DFT results

Crystal  Space group  System  Theory  Remark  Result
Pt adatom on freestanding pristine 1H-WSe₂ monolayer, biaxially stretched by 6%  -  adsorbed state, 81-atom supercell of the sheet  HSE06+rVV10 on r2SCAN+rVV10 geometries  -  absolute HOMO level on the vacuum scale, atom side -5.56 eV; energy of the lowest unoccupied state referenced to the atom-side vacuum level -4.45 eV
HfZrO4  Pc  W on Hf's site next to interstitial H, net spin 1 μB at charge +2 and 2 μB at charge +1, in a metastable form at charge +1  HSE  the pair isn't bound at some charges; such values missed their lab check  structural relaxation energy of the q = +2 state from the atomic positions of the q = +1 state 0.93 eV; electron–phonon coupling strength (Huang–Rhys factor) in charge state +2, from the geometry of charge state +1 17; effective vibrational energy ħΩ of the charge +2 state along the +2/+1 configuration coordinate 47 meV; structural relaxation energy of the q = +1 state from the atomic positions of the q = +2 state 0.94 eV; electron–phonon coupling strength (Huang–Rhys factor) in charge state +1, from the geometry of charge state +2 18; effective vibrational energy ħΩ of the charge +1 state along the +2/+1 configuration coordinate 46 meV
(110) surface of germanium with every outermost atom terminated by a single hydrogen atom  -  etch step (*Ge)(*GeH)2GeCl + H2O(g) → (*Ge)(*GeH)GeCl(OH) + *GeH2 (H2O breaking the Ge-Ge chain bond), cell area 1.36 nm²  HSE06-D3(BJ)//r2SCAN+rVV10  r2SCAN+rVV10 missed its lab check on barriers  ΔE‡ relative to the adsorbed reactants 2.61 eV; transition-state energy relative to the separated reactants 2.40 eV; reverse activation energy 1.05 eV
β-Si3N4(0001) with 6.0 NH2 and 6.0 NH per nm²  -  etch step (*N)2(*NH)Sn(NH2) + HF(g) + H2O(g) → (*N)2(*NH)SnF + H2O(g) + NH3(g) (HF replacing NH2, with H2O as the proton's relay; Sn in place of the reacting Si atom), 1.50 nm² cell  HSE06-D3(BJ)//r2SCAN+rVV10 with a ωB97M-V cluster correction  r2SCAN+rVV10 missed its lab check on barriers  overall reaction barrier, taken as the greatest climb from any state to a later one on the energy profile including desorption 0.93 eV
NiSi2  Fm-3m  Mn on Ni's site  optB86b-vdW on r2SCAN geometries  not checked against measurements  Mn impurity formation energy, referenced to bulk Mn and bulk Ni -0.36 eV
pristine (1̄11) facet of m-HfO₂  -  Si atom (bonded to 4 H, and to O of the surface) of intact adsorbed SiH4, adsorbed at a surface density of 0.76 × 10¹⁴ per cm²  r2SCAN ΔSCF on r2SCAN+rVV10 geometries  its lab check passed, but had no case like this; at best metastable, as a reacted form is lower  Si 2p3/2 core ionization energy (relative to the vacuum level of the surface with no adsorbate, calibrated using one experimental peak) 105.77 eV
interfacial Si dangling bond (O₂Si back-bonds) at the Si(110)/SiO₂ interface  -  1.4 Å into the amorphous SiO2 from interface 1, total charge 0, reaction: Si-Cl + H2O → Si-OH + HCl  HSE  one path at one site in one model; not checked against measurements  reaction energy 0.00 eV
PtS₂ monolayer supported on a polar α-In₂Se₃-like Al₂Te₃ monolayer  -  (2×2)/(√3×√3)R30° supercell, polar layer strained to match, polarization pointing away from PtS₂ on its octahedral side  HSE06-D3(BJ) on r2SCAN+rVV10 geometries  not checked against measurements  electrostatic potential step ΔV (upper minus lower vacuum) -1.540 V
amorphous InGaZnO_x (In/Ga/Zn molar ratio 1/4/1)  -  O atom (neighbours Ga at 1.86 Å (which has 3 O), Ga at 1.89 Å (4 O), Ga at 1.93 Å (4 O); 3.22 Å from the defect) at an O vacancy with one H 3.0 Å away (charge 0; as a hydroxyl; the missing O was bonded to 1 In and 2 Ga; the metals nearest to the vacant site are Ga at 1.4 Å, In at 1.7 Å, Ga at 1.7 Å, Ga at 3.3 Å and Ga at 3.4 Å)  LAK on r2SCAN geometries  a learned potential made the glass; it may ionize in a larger cell  integrated s spin density within the atom's PAW sphere 0.012 electrons; on-site p spin magnetisation within the PAW radius 0.036 electrons
bare GaN(10-10)  -  ordered monolayer of the carboxylic acid C7H5F9O2 (R-COOH → RCOO* + H*, R = 1H,1H,2H,2H-perfluorohexyl, H* on a surface anion), 3.04 molecules per nm², 1 per cell  BEEF-vdW on rev-vdW-DF2 geometries  this kind of calculation missed its lab check; such changes were mostly too negative  work function shift relative to the uncoated surface, from the vacuum potential step in the absence of band bending 0.15 eV
amorphous SiO₂ surface with 4.1 OH groups per nm²  -  band of the symmetric Si-O stretch of O bonded to two Si (mixed with the motion of the slab's own bonds; rock of CH2 bonded to C and Si; one mode per cell) at the reacting site before the step O-H* + O-Si(nPr)Cl2* → (O)2Si(nPr)Cl* + HCl (earlier: Si(nPr)Cl3 binds at O-H and loses Cl as HCl), 1.5 nm² surface cell  r2SCAN+rVV10  not checked against measurements; one small patch, and a learned potential made the glass; less sure, as it couples to atoms that were held  IR intensity per cell with the field normal to the surface 25 km/mol
oxygen vacancy (V_O) close to the interface between amorphous La₂O₃ and amorphous HfO₂  -  a-HfO₂ side, 0.5 Å from interface 1, local coordination 2 Hf + 2 La, Fermi level at the valence band maximum of a-La₂O₃, O₂ molecule reference  HISS  one site in one model; not checked against measurements  E^f (q = +1) 2.41 eV; E^f (q = 0) 6.58 eV; E^f (q = -1) 11.48 eV; E^f (q = -2) 16.48 eV